At the GGA-PBE level, the (0001) surface of Pt2Sn3 (space group P63/mmc) (19.5 Å film) shows a N(E) within ~0.2 eV of E<sub>F</sub> of 0.399 states/eV per atom. At the GGA-PBEsol level, a (11-20) slab of L11 CoPt (space group R-3m, rhombohedral) (5.3 Å film) shows a N(E) within ~0.2 eV of E<sub>F</sub> of 1.288 states/eV per atom, a DOS spin polarization near E<sub>F</sub> of -71.37 % and a maximum local spin moment of 1.999 μB.